Ga₂O₃ (amorphous), O atom (bonded to 3 Ga; 3.24 Å from the defect) at an O vacancy holding one H (charge -1; as H on metal; the missing O was bonded to 3 Ga; nearest metals Ga at 1.9 Å, Ga at 1.9 Å, Ga at 2.0 Å, Ga at 2.6 Å and Ga at 3.2 Å) by LAK on r²SCAN geometries (remark: such values missed their lab check; a learned potential made the glass; metals trap two of the electrons) -> ¹⁷O C_Q 5.44 MHz
bixbyite In2O3 (space group Ia-3), N on O's site, charge -1 by r²SCAN -> on-site force constant of N along the softest direction 13.1 eV/Å², middle eigenvalue of the on-site force-constant matrix of N 14.1 eV/Å², N self-force constant along the stiffest principal axis 22.6 eV/Å²
cubic Mo₃Al (space group Pm3̄n), vanadium diffusion via vacancies, substituting for Mo, as a complex with a vacant Mo site by RPBE on r²SCAN geometries (remark: not checked against measurements) -> solute–vacancy binding energy (positive = attractive) -0.02 eV
4H-carborundum, complex formed by a scandium atom occupying a silicon lattice site and a vanadium atom occupying a silicon lattice site, minimum-energy configuration at every charge state by HSEsol (remark: not checked against measurements) -> relaxation volume in charge state 0 10.8 Å3, formation energy sensitivity to equibiaxial tensile strain in the (001) plane for the defect with charge 0, ∂E_form/∂ε -364 meV/%, strain derivative of the defect formation energy for uniaxial stress along [100] (tensile strain positive), charge state 0, minimum over defect orientations -149 meV/%, strain derivative of the defect formation energy for uniaxial stress along [100] (tensile strain positive), charge state 0, maximum over defect orientations -131 meV/%
AlN(101̄0) passivated with one NH₂ group on every outermost Al and one H atom on every outermost N, band of the Al-N stretch of NH2 bonded to Al (one mode per cell) at the reacting site after the step N-H* + Hf(NEtMe)4 → N-Hf(NEtMe)3* + HNEtMe, lateral cell size 0.9 nm² by r²SCAN+rVV10 (remark: noisy force constants; the product may have lower forms) -> harm. freq. 726 cm⁻¹, harmonic wavenumber ν̃ of the deuterated analogue (D instead of H) 707 cm⁻¹
rhombohedral Bi2Se3 (space group R-3m), Ge on Se's site, on the 6c site with 3 Bi neighbours at a mean 2.85 Å, in the growth that favours it most, with chemical potentials relative to the elements of 0 eV for Ge and -0.73 eV for Se by r²SCAN+rVV10 with HSE06 band edges (remark: not checked against measurements) -> formation energy E_f of the defect with charge +4 for a Fermi level at the top of the valence band -0.31 eV, formation energy E_f of the defect with charge +3 for a Fermi level at the top of the valence band 0.13 eV, formation energy E_f of the defect with charge +1 for a Fermi level at the top of the valence band 1.46 eV, formation energy E_f of the defect with charge 0 for a Fermi level at the top of the valence band 1.52 eV, formation energy E_f of the defect with charge -1 for a Fermi level at the top of the valence band 2.09 eV, formation energy E_f of the defect with charge -2 for a Fermi level at the top of the valence band 2.75 eV
monoclinic hafnium(IV) oxide, complex formed by a barium atom occupying a hafnium lattice site and a titanium atom occupying a hafnium lattice site (BaHf–TiHf), charge -3, spin 1/2, about C1 symmetry, nucleus: Hf with 7 O at 2.01 to 2.26 Å, 3.84 Å from the atom with the most spin by r²SCAN on HSE06 geometries (remark: hardly checked against measurements for such a metal; the isotropic part lacks core polarization) -> ¹⁷⁷Hf isotropic hyperfine parameter a_iso 10.2 MHz, ¹⁷⁷Hf anisotropic hyperfine parameter b (A∥ = a + 2b) 0.38 MHz
amorphous Al2O3 with 7.2 F per nm², Cl atom (bonded to Ta, and to Al of the surface; Cl-Ta 2.72 Å, Cl-surface Al 2.31 Å) of intact adsorbed TaCl5, coverage 0.90 per nm² by PBEsol ΔSCF on r²SCAN+rVV10 geometries (remark: not checked against measurements; one small patch, and a learned potential made the glass; the surface is metastable, as it has a lower form; a bond of the surface opens) -> core-level Cl 2p3/2 binding-energy shift relative to Cl bonded to Ta in gaseous TaCl₅, a mean over 5 such atoms -0.69 eV
cubic BN (boron nitride) (space group F4̄3m), titanium atom occupying a boron lattice site (TiB), charge 0, spin 1/2, about D2d symmetry, nucleus: B with 4 N at 1.55 to 1.57 Å, 4.44 Å from the atom with the most spin, mean of 8 alike by HSE06 -> e²qQ/h for ¹¹B -0.11 MHz, spin-up minus spin-down electron count in the atom's Voronoi cell 0.000 electrons
surface step Ni(CH₂CHCH₂)* → Ni(CH₂CCH₂)* + H* on the Ni termination of δ-Ni₂Si(100) (cell axes b < a < c) covered beforehand with 8.6 SiCl per nm², simulation cell of 1.05 nm² in the surface plane by RPBE//rev-vdW-DF2 (remark: the layer rearranges into a lower form than its reference; the layer has a lower arrangement that the search missed; counts from the reactant's rearranged layer; the top may be too high, as its layer is in a higher form than the reactant's; a lower path may have been missed; no saddle, and the path may rise further) -> maximum energy along the proposed reaction path, relative to the adsorbed reactant 4.26 eV
antipolar orthorhombic (Pbca) ZrO2 with N on 3.12% of the anion sites and F on 3.12% of the anion sites, Zr₃₂O₆₀N₂F₂ supercell, cell shape and volume relaxed to zero stress by PBEsol (remark: not checked against measurements) -> calculated energy gap (counting any defect levels) 3.49 eV
monoclinic ZrO2 (space group P21/c), In on Zr's site, charge 0, spin 1/2, about C1 symmetry, nucleus: O with 3 Zr at 2.18 to 2.30 Å and 1 In at 2.20 Å, 2.63 Å from the atom with the most spin by HSE06 (remark: a lower, rearranged state exists) -> ¹⁷O HFC principal value A_ii (lowest in magnitude) 2.40 MHz, oxygen-17 hyperfine interaction tensor eigenvalue with the middle absolute value 2.78 MHz, largest-magnitude principal value of the ¹⁷O hyperfine tensor -9.57 MHz, core spin-polarisation contribution to A_iso(¹⁷O) 3.28 MHz